With r2SCAN+rVV10, we obtain for the (310) surface of cubic Mo7SF48 (Im-3m, #229) a surface energy per unit area of 0.0 J/m².

Calculations on the (110) surface of orthorhombic La4NiO8 (Cmmm, #65) (spin-paired calculation) with r2SCAN+U+rVV10 yield a surface energy per unit area of 1.1 J/m².

Calculations on orthorhombic NbGaGe (Cmcm, #63) with r²SCAN yield an elongation of the equilibrium crystal shape of 1.1, a flatness of the equilibrium crystal habit of 1.19, a percentage of total facet area from the dominant form in the equilibrium morphology of 29 %, a Wulff-averaged surface energy of 1.44 J/m², a formation energy of a 5 nm nanoparticle of -0.163 eV atom⁻¹ and a Wulff shape sphericity Ψ of 0.92.

With r2SCAN+rVV10, we obtain for the (111) surface of tetragonal Au2TlBi2 (P4/nmm, #129) (remark: perhaps lowered by a distortion) a surface energy per unit area of 0.5 J/m².

With r²SCAN, we obtain for the (001) surface of monoclinic La3Co2Al3 (C2/m, #12) (spin-paired calculation) an E_vac − EF of 3.1 eV.

Calculations on MgZnTeSe (R3m) with the study of doping limits (r2SCAN+rVV10, against HSE06's band edges) yield an n-type doping limit below the CBM of 0.28 eV, a p-type doping limit above the VBM of -0.37 eV and a min(n-type doping limit below CBM, p-type doping limit above VBM) of -0.37 eV.

Calculations on a neutral vacancy on the Se sublattice in monoclinic Tl2Cu2Hf3Se8 (C2/m, #12) (under selenium-rich conditions) with r2SCAN+rVV10 yield a formation energy of 2.9 eV.

Calculations on orthorhombic LuBi16Mg7O48 (Fmmm, #69) with r2SCANh yield a volume per atom of 13 A^3/atom.

Calculations on orthorhombic CrP (chromium phosphide) (Pnma, #62) with r²SCAN yield a largest local moment of 2.32 μB, a magnetization of 0.00 T, an unsigned degree of spin polarisation at EF of 0.00 % and a FM stabilisation energy against the most favourable competing order of -70 meV per magnetic atom.

With HSE, we obtain for tetragonal Cu2CdSiO4 (I-4, #82) a magnetic moment per atom of 0.0 μB per atom.

With r2SCAN+rVV10, we obtain for rhombohedral Ge3Se4 (R-3m, #166) a rigidity modulus of 17 GPa and a Young's modulus E of 46 GPa.

With r²SCAN, we obtain for W2Ni3Si Laves phase a calculated density of 13.17 g/cm^3, an E_hull (compound itself excluded from the hull) of 7 meV atom⁻¹, a cohesive energy (E_coh) of 6.06 eV atom⁻¹ and a N(EF) of 0.66 per eV per atom.

Calculations on orthorhombic MgIn2GeN4 (Pmn21, #31) with HSE yield a computed band gap Eg of 2.2 eV.

Calculations on the (10-11) surface of Hf3Nb3Sn2 (R32) with RPBE yield a RPBE-calculated oxygen adsorption energy ΔE_O* of -2.842 eV.

Calculations on rhombohedral ZrNbC2 (R-3m, #166) with RPA on RPBE's orbitals, for r2SCAN+rVV10's lowest face yield a surface formation energy calculated within the random-phase approximation (RPA) of 1.91 J/m².

Calculations on the (111) surface of monoclinic CaNb4O8 (Cm, #8) with r2SCAN+rVV10 yield a surface energy per unit area of 0.9 J/m².

With r²SCAN, we obtain for orthorhombic CaNb3O6 (Immm, #71) a formation energy of -2.9 eV atom⁻¹.

With r²SCAN, we obtain for the (100) surface of tetragonal YCo9Si4 (I4/mcm, #140) an E_vac − EF of 3.9 eV.

With r2SCAN+rVV10, we obtain for Hg2I3Br (Cm) a formation energy of -0.4 eV atom⁻¹.

Calculations on the (001) surface of tetragonal Mn6Ga2N (P4/mmm, #123) with RPBE (remark: on the Mn2N side of (001), next to Mn) yield a RPBE activation energy for H2 dissociation from the gas phase of 0.31 eV, an ETS for H2 dissociation in RPBE of 0.31 eV and a RPBE energy of H2 fragments coadsorbed on neighboring sites of -0.01 eV.

Calculations on tetragonal Lu4SiS3 (I4/mmm, #139) with r2SCAN+rVV10 yield a calculated density of 8.51 g/cm^3, an E_hull (compound itself excluded from the hull) of -14 meV atom⁻¹, a cohesive energy (E_coh) of 5.94 eV atom⁻¹ and a N(EF) of 0.28 per eV per atom.

Calculations on trigonal HfZr2Fe9 (P3m1, #156) with r²SCAN yield a calculated density of 8.43 g/cm^3, an E_hull (compound itself excluded from the hull) of 18 meV atom⁻¹, a cohesive energy (E_coh) of 5.13 eV atom⁻¹ and a N(EF) of 0.43 per eV per atom.

With r2SCAN+rVV10, we obtain for ThOsB4 (Cmmm) (no spin) a calculated density of 11.74 g/cm^3, a cohesive energy (E_coh) of 7.26 eV atom⁻¹ and a N(EF) of 0.234 per eV per atom.

With r²SCAN, we obtain for Bi8NiIn3Nb4O28 (P1) (remark: the magnetic order is undecided) a largest local moment of 1.97 μB, a magnetization of 0.06 T and a FM stabilisation energy against the most favourable competing order of 0.0 meV per magnetic atom.

With the study of a defect (r2SCAN, against HSE06's band edges), we obtain for interstitial N in zinc-blende CdS (F-43m) a defect formation energy at mid-gap under the most favorable growth conditions of 4.13 eV and a midgap interstitial formation energy E_form relative to the elemental phase of 3.10 eV.

With r²SCAN, we obtain for the (010) surface of orthorhombic ThNi2In (Pmma, #51) a non-dissociative H2O adsorption energy with the r2SCAN functional of -0.90 eV.

Calculations on the (010) surface of monoclinic NaCuZnGa3 (C2/m, #12) with r²SCAN yield a non-dissociative NH3 adsorption energy with the r2SCAN functional of -0.52 eV.

Calculations on Be8Cd8Sn16BiP31 (P1) with r2SCANh yield a computed band gap Eg of 1.4 eV.

With r2SCAN+rVV10, we obtain for the (103) surface of VCuAl2 (P4/mmm) an E_vac − EF of 4.5 eV.

Calculations on Se on the Ga site in tetragonal AgGa2AsSe2 (I-4m2, #119) with the study of a defect in DD-RSH-CAM (with r2SCAN+rVV10's lattice and size correction) yield a DD-RSH-CAM donor transition level below the conduction band minimum of 0.59 eV, an EA − E_VBM of the defect (DD-RSH-CAM) of 0.56 eV and a deepest defect level from the nearest band edge (DD-RSH-CAM) of 0.56 eV.

Calculations on Ta5Ga2Sn (Fmmm) with r²SCAN yield a rigidity modulus of 88 GPa and a Young's modulus E of 228 GPa.

With r²SCAN, we obtain for the (041) surface of Fe5Co (Cmmm) a surface energy per unit area of 2.8 J/m².